Simulation summary

r2SCAN run on orthorhombic ordered InAs0.25Sb0.75 (space group Pmm2) finished: atomic volume = 33 Å3/atom
r2SCAN run on SrCa3Pb2Sn2O12 (space group P1) finished: average distance from Ca to its 8 nearest neighbors = 2.566 Å
HSE06 run on cubic NbNi5 (space group F-43m), 4 GPa finished: calculated bandgap = 0.0 eV
r2SCAN run on tetragonal ordered NbW0.5Mo0.5 (space group P4/mmm) finished: a-axis length = 3.222 Å, c-axis lattice parameter = 6.449 Å, crystallographic density Dx = 11.55 g/cm³, mean NN distance = 2.789 Å, average distance from Nb to its 8 nearest neighbors = 2.791 Å